{"formula": "the gas-phase reaction Cd(NMe2) → Cd + NMe2", "xc": "PBE0-D3(BJ)", "reactant Cd-N distance to the leaving group [Å]": 2.363, "total Wiberg-Mayer bond order to the leaving ligand": 0.41, "compliance-based force constant of the bond that breaks [N/m]": 14, "total Bader charge of the departing ligand in the reactant complex [e]": -0.22, "D_e (frozen fragment geometries) [kJ/mol]": 20}
{"formula": "gas-phase reaction Cd(NEt2)2 → Cd(NEt2) + NEt2", "xc": "PBE0-D3(BJ)", "reactant Cd-N distance to the leaving group [Å]": 2.005, "total Wiberg-Mayer bond order to the leaving ligand": 0.52, "compliance-based force constant of the bond that breaks [N/m]": 245, "total Bader charge of the departing ligand in the reactant complex [e]": -0.50, "D_e (frozen fragment geometries) [kJ/mol]": 239}